r²SCAN+rVV10 gives a gain peak (mostly the Ge-H stretch of GeH bonded to three Si) in the infrared difference spectrum (after less before, reacting groups only, field normal to the surface, 20 cm-1 line width) of the step SiH4(g) → SiH3* + H* (at neighbouring atoms of two dimers in one row (bare Ge and bare Ge)) on clean (2 × 1) Si(001) surface (2.4 nm² cell) (remark: the product may have lower forms) a wave number (harmonic) of 2059 cm-1.
a mean-field microkinetic model on RPBE//rev-vdW-DF2 (worse than guessing on published processes) gives thermal ALD of IrAl on Al/Ir-terminated IrAl(110) from IrF6, then AlI3, then H2 (doses: 10 Pa for 2 s then 100 Pa for 10 s then 100 Pa for 10 s, with 5 s purges) (remark: this model missed its lab check; saturation is unsure, as dense layers rebuild the surface; self-limited growth; the amount may depend on the film's assumed reach) a net Al atom uptake per ALD cycle at 300 °C of 2.6 atoms/nm², a net Ir atom uptake per ALD cycle at 300 °C of 2.6 atoms/nm², a net Al atom uptake per ALD cycle at 400 °C of 7.0 atoms/nm² and a net Ir atom uptake per ALD cycle at 400 °C of 7.0 atoms/nm².
LAK predicts that N on O's site in a stack of amorphous Al2O3 between W(110) electrodes (1.4 Å from the electrode's outer plane at interface 1, at a site bonded to 1 Al + 3 W, 8.8×10¹³ per cm²) (remark: one site in one model; not checked against measurements) has a defect formation energy for electrons exchanged with the electrode Fermi level, with respect to N2 and O2 molecules of 2.18 eV.
r²SCAN+rVV10 predicts that HfCl4 adsorbed on a full inhibitor layer of (dimethylamino)dimethyl(octyl)silane (bound by SiMe2(nOct)(NMe2) → SiC12H28N* + ½ H2; 1.3 per nm²) on bare Cu(111) (1.48 nm² cell) (remark: not checked against measurements) has a molecular adsorption energy (negative if bound) of -0.43 eV.